Simulation summary

Cu2Ni5Ti in I4/mmm, +1.6% equibiaxial strain in (001) by EAM (force field) -> energy relative to the unstrained cell 2.712 meV/atom, mean in-plane stress, positive in tension 2.159 GPa
MnCu2SiS3Se in Cm, external pressure of 7.5 GPa by PET-OMat-S (machine-learned potential) -> volume 17.8 Å³ per atom
PtCo3Fe4B4 in Amm2 by vdW-DF-cx -> density of states within about 0.4 eV of the Fermi level 0.865 states/eV per atom, spin polarisation near the Fermi level -34.14 %, largest spin moment on one atom 2.102 μB
Sn2VSe5Te in P3m1 by rev-vdW-DF2 -> volume 25.0 Å³ per atom
Pt2NiSn in P4/mmm by DFT (r2SCAN) -> density of states within about 0.2 eV of the Fermi level 0.400 states/eV per atom, mean Fermi velocity 2.358 10⁵ m/s, shear modulus (Hill average) 78.14 GPa, Young's modulus (Hill average) 208.7 GPa, elastic constant C11 294.7 GPa, elastic constant C12 169.3 GPa
In2Pb2S3Po2 in P-3m1, +0.8% equibiaxial strain in (0001) by rVV10 -> density of states within about 0.2 eV of the Fermi level 0.196 states/eV per atom
AuCu2InSn4 in P-3m1 by MACE-MPA-0 (machine-learned potential) -> shear modulus (Hill average) 15.48 GPa, Young's modulus (Hill average) 42.57 GPa, elastic constant C11 79.96 GPa, elastic constant C12 51.12 GPa, elastic constant C13 46.84 GPa, elastic constant C33 65.75 GPa
MoSnPtS6 in P3m1 by PBEsol+DMFT -> largest lasting moment of a d shell in the paramagnet 0.343 μB, largest instantaneous moment of a d shell 1.888 μB, mass enhancement of the quasiparticles 1.318
A15 IrV3 in Pm-3n by DFT-PBEsol -> energy of formation -0.51 eV per atom
Cr2ThGe2 in I4/mmm, external pressure of 7.5 GPa by optB86b-vdW -> density of states within about 0.2 eV of the Fermi level 0.808 states/eV per atom, largest spin moment on one atom 2.211 μB
Co7Mo in P-6m2 by HSE12s (remark: doubtful: the cell isn't fully relaxed) -> net moment 1.97 μB per atom
RbCuMnTe2 in I-4m2, -2.4% uniaxial strain along [001] by PBEsol+DMFT -> largest lasting moment of a d shell in the paramagnet 4.763 μB, largest instantaneous moment of a d shell 4.788 μB